Q: What does ωB97X-D3(BJ) give for In(CH$_3$O)(CH$_3$)$_2$ + CH$_3$OH → In(CH$_3$O)$_2$(CH$_3$) + CH$_4$ (gas-phase protonolysis)?
A: The length of the reacting In–C bond in the first reactant is 2.13 Å, the MBO(In–C) for the reacting bond in the first reactant is 1.05, the Hirshfeld charge q_In in reactant 1 is 0.66 e, the bond distance d(H–O) (reactant 2, reacting bond) is 0.96 Å and the MBO(H–O) for the reacting bond in the second reactant is 0.98.

Q: What does ωB97X-D3(BJ) give for the transition state of the gas-phase protolysis In(CH3)3 + HBr → In(CH3)2Br + CH4 (singlet path)?
A: The In-C distance (breaking bond) is 2.27 Å, the Mayer bond order for the In-C bond being cleaved is 0.74, the H-Br distance (breaking bond) is 1.56 Å, the Mayer bond order for the H-Br bond being cleaved is 0.67, the forming In–Br bond length is 2.91 Å and the MBO(In···Br) for the bond being formed is 0.30.